* individual gold atom adsorbed on the (111) surface of aluminum under an equibiaxial compressive strain of 3%: r²SCAN+rVV10 distance to the nearest Al atom (at the easiest hop's saddle) 2.44 Å, height above the clean surface's outermost atom (at the easiest hop's saddle) 1.84 Å, magnitude of its Hirshfeld spin moment (at the easiest hop's saddle) 0.00 μB